Simulation summary

When (cyclopentadienyl)tris(dimethylamido)hafnium adsorbed on a full inhibitor layer of 2,2,6,6-tetramethyl-3,5-heptanedione (enol) (bound by Hthd → C11H19O2* + ½ H2; 1.3 per nm²), less one molecule per cell, on bare Cu(111) slab (slab cell with a surface area of 1.48 nm²) is calculated with r²SCAN+rVV10, the closest H···Cu contact, H of the molecule to Cu of the surface is 2.20 angstrom, the z-position of the precursor Hf relative to the top heavy atom of the undisturbed layer is -0.9 angstrom and the Bader charge of the adsorbate is -0.05 e.